Computed values

According to HSE06 hybrid DFT, tellurium replacing carbon in 4H-SiC (substitutional site 2a, coordination number 4 with Si ligands, mean bond length at the site 1.89 Å) (remark: this charge state isn't settled) has a shortest Te–Si bond length, q = 0 of 2.36 Å and a Δr(Te) from the lattice site, q = 0 of 0.05 Å.